At the r²SCAN+rVV10 level, a free-standing (011) film of 8 cation layers cut from monoclinic (P21/c) Hf0.5Zr0.5O2 (Hf and Zr in alternate planes, with 3 HF taken up on each face per 38 Å² cell) (remark: not checked against measurements; sensitive to the arrangement of H) shows a mean metal–ligand bond distance ⟨d⟩ in metal layer 1 numbered from the termination with the higher vacuum level of 2.104 Å, a mean metal–ligand bond distance ⟨d⟩ in metal layer 2 numbered from the termination with the higher vacuum level of 2.120 Å, a mean metal–ligand bond distance ⟨d⟩ in metal layer 3 numbered from the termination with the higher vacuum level of 2.130 Å, a mean metal–ligand bond distance ⟨d⟩ in metal layer 4 numbered from the termination with the higher vacuum level of 2.128 Å, a mean metal–ligand bond distance ⟨d⟩ in metal layer 5 numbered from the termination with the higher vacuum level of 2.127 Å and a mean metal–ligand bond distance ⟨d⟩ in metal layer 6 numbered from the termination with the higher vacuum level of 2.130 Å.